Crystal & System & Functional & Result \\
\hline
intermediate for In-O bond breaking in In$_{2}$O$_{3}$ wet etching by aqueous F⁻ (cluster model InCl$_{2}$(H$_{2}$O)-OIn(OH)$_{2}$(H$_{2}$O)) & 3 further explicit waters, etchant at 1 mol/L, a path on which the metal first binds the new group; at this point: with the bond whole and a new group other than water on the metal & B3LYP-D4/C-PCM & indium–oxygen separation along the bond to the leaving group 2.182 angstrom; new-bond length d(In–F) 2.121 angstrom; angle between the newly bound group and the leaving group at the reaction center 86 ° \\
the second transition state in the aqueous cleavage of the In-O bond of In(OH)2(H2O)-OZn(OH)(H2O)2 (a cluster model of an oxide of In, Ga, Zn or Sn, such as IGZO or ITO) by HCl & 3 further explicit waters, etchant at 1 mol/L, its parts already together, a path on which the metal first binds the new group; at this point: In-O breaks & B3LYP-D4/C-PCM & indium–oxygen separation along the bond to the leaving group 2.978 angstrom; unsigned wavenumber of the imaginary mode 95 1/cm \\
the first transition state in the aqueous cleavage of the In-O bond of In(OH)2(H2O)-OIn(OH)2(H2O) (a cluster model of In2O3) by two HF & 3 further explicit waters, etchant at 1 mol/L, its parts already together, a path on which the metal first binds the new group; at this point: In-F forms & B3LYP-D4/C-PCM & indium–oxygen separation along the bond to the leaving group 2.154 angstrom; unsigned wavenumber of the imaginary mode 95 1/cm; length of the partially formed In-F bond 2.797 angstrom; angle of the bond being formed to the leaving-group bond 95 ° \\